Crystal  System  Functional  Result
single O$_{2}$ molecule on suspended graphene with one H-terminated nanopore (one six-atom ring missing, one H on each of 6 rim atoms)  activated complex for permeation  r²SCAN+rVV10  largest harmonic wavenumber from the guest-only partial Hessian (sheet frozen) 1254 1/cm; 2nd highest harmonic vibrational frequency of the guest (sheet fixed) 264 1/cm; 3rd largest harmonic wavenumber from the guest-only partial Hessian (sheet fixed) 246 1/cm; 4th highest harmonic vibrational frequency of the guest with the sheet fixed 226 1/cm; 5th highest harmonic vibrational frequency of the guest with the sheet fixed 208 1/cm
α-quartz SiO2(10-10) with 7.6 vicinal silanols per nm²  etch step (*O)3SiF + HF(g) → (*O)2SiF2 + *OH (HF breaking the Si-O back bond), 1.31 nm² cell  r²SCAN+rVV10  final-state length of the newly formed Si–F bond 1.59 Å; final-state length of the newly formed O–H bond 0.97 Å